Simulation summary

HSE06 on r2SCAN geometries run on amorphous InGaZnO₄ quenched at 270 K/ps, Ga atom (bonded to 5 O at 1.89 to 2.06 Å), defect-free, melt-quenched sample 2 (remark: such values missed their lab check; a learned potential made the glass) finished: C_Q (e²qQ/h) of ⁷¹Ga = -21.7 MHz